DFT results

Co substituting for In in bixbyite In<sub>2</sub>O<sub>3</sub> (Ia-3, #206) (In site surrounded by 6 O atoms averaging 2.18 Å away, m<sub>tot</sub>(q = +1) = 3 μB, m<sub>tot</sub>(q = 0) = 4 μB, q = +1 not in its ground-state configuration) was studied in HISS (remark: such barriers missed their lab check, and real ones can be far lower), where its classical electron trapping barrier from configuration-coordinate potential energy curves, defect charge +1 before capture equals 0.46 eV and its Marcus barrier for electron capture in charge state +1 equals 1.02 eV.